Computed values

compound	space group	functional	total magnetic moment per atom [μ_B/atom]
Mn$_2$Sc$_2$S$_5$	C2/m	r2SCAN+rVV10	0.00
ordered In$_{0.5}$Al$_{0.5}$Bi	R$\bar{3}$m	r2SCAN+rVV10	0.00
Y$_4$MnN$_5$	P3m1	DFT-r2SCAN	0.09
Y3CuAs2O2	Cmmm	r2SCAN+rVV10	0.00
Ga2O3	C2/m	DFT-r2SCAN	0.00
AlCr4SiS8	Pmc21	r2SCAN+U	1.07
VWN$_3$	Pmc2$_1$	DFT-r2SCAN	0.00
YPt$_2$In	Fm$\bar{3}$m	DFT-r2SCAN	0.00